{"compound": "alpha-aluminium oxide", "space_group": "R-3c, rhombohedral", "system": "Al vacancy next to a Zn-on-Al substitution, charge -1, spin 3/2, about C1 symmetry, nucleus: Zn with 6 O at 1.93 to 2.18 Å, part of the defect, 4.69 Å from the atom with the most spin", "method": "r2SCAN on HSE06 geometries", "remark": "the ground state is unsure", "eQV_zz/h (⁶⁷Zn) [MHz]": 20.4, "Voronoi atomic spin population ρ [electrons]": 0.061}
{"compound": "a-Ta2O5 (4.7 OH/nm²)", "system": "N atom (in C8H19N2Ta; bonded to C and Ta) of the adsorbed product of the step O-H* + O-Ta(NtBu)(NEt2)2* → (O)2Ta(NtBu)(NEt2)* + HNEt2 (earlier: Ta(NtBu)(NEt2)3 binds at O-H and loses NEt2 as HNEt2), θ = 0.79 nm⁻²", "method": "PBEsol ΔSCF on r2SCAN+rVV10 geometries", "remark": "its lab check passed, but had no case like this; one small patch, and a learned potential made the glass; the surface is metastable, as it has a lower form; the product may have lower forms", "BE(N 1s) relative to E_vac of the surface prior to adsorption (single-line experimental calibration) [eV]": 401.22}
{"compound": "amorphous 4:2:3 indium-gallium-zinc oxide", "system": "O atom (bonded to 2 In and 2 Zn; 3.91 Å from the defect) at an O vacancy with one H 2.2 Å away (charge -1; as H on metal; the missing O was bonded to 2 In and 2 Ga; the metals nearest to the vacant site are In at 1.5 Å, Zn at 1.7 Å, In at 2.3 Å, Ga at 2.8 Å and Ga at 3.7 Å)", "method": "LAK on r2SCAN geometries", "remark": "such values missed their lab check; a learned potential made the glass; metals trap two of the electrons, and in HSE06 such forms are almost never as stable as charge +1", "¹⁷O quadrupole coupling C_Q (eQV_zz/h) [MHz]": 2.45}
{"compound": "interstitial H near the interface of ZrO2/SiO2 on Si(001)", "system": "1.3 Å into the amorphous SiO2 from interface 1, the upper (001) face of Si against SiO2, bonded to 1 O at charge +1, bonded to 1 Si at charge -1, Fermi level at the VBM of Si, against H2 molecules", "method": "r2SCAN", "remark": "one site in one model; its rebonding leaves an atom further out short of a bond; not checked against measurements", "formation energy of the defect with charge q = 0 [eV]": 1.05}
{"compound": "uncovered Ni(111) surface", "system": "reaction CoCp(CO)2 → Co(C5H5)(CO)* + CO* (dissociative adsorption), 0.83 nm² simulation cell", "method": "r2SCAN+rVV10", "remark": "this method missed its lab check on barriers", "Ea (relative to the adsorbed state) [eV]": 0.13, "ΔETS with reactants at infinite separation as reference [eV]": -2.72, "reverse activation energy [eV]": 0.57}
{"compound": "Ge(100)-(2×1), with one SH and one H on each dimer, and every SH on the same side of the row", "system": "band of the S-H stretch of weakly hydrogen-bonded SH bonded to Ge (one mode per cell) at the reacting site before the step S-H* + HfCl4 → S-HfCl3* + HCl, 1.3 nm² cell", "method": "r2SCAN+rVV10", "remark": "rough for a hydrogen-bonded group", "ν_anh (Morse estimate) [cm⁻¹]": 2451}
{"compound": "Co(NO)* → Co* + NO* on the Co/Si-terminated CoSi2(110) surface", "method": "rev-vdW-DF2", "remark": "this method puts whole depositions too far uphill", "reaction energy with each species adsorbed separately [eV]": -0.50}
{"compound": "tungsten monocarbide (WC)", "space_group": "P-6m2, hexagonal", "system": "unsupported (0001) film with a thickness of 1.28 nm, made, 9 atomic layers, W-terminated on both sides, ordered O adlayer of 6.8 atoms/nm² on the top surface, T = 300 K, transport along [11-20]", "method": "RPBE on rescaled r2SCAN geometries", "remark": "not checked against measurements", "width-normalised Sharvin conductance GSh/W [G₀/nm]": 6.07, "ballistic conductance normalised to cross-sectional area [×10¹⁵ S/m²]": 0.366, "ballistic conductance per unit area relative to bulk": 1.33, "relative conductivity σ/σ_bulk (constant-τ approximation, same τ for both)": 1.31, "ballistic conductance normalized to the clean-film value in the same crystallographic direction": 0.912}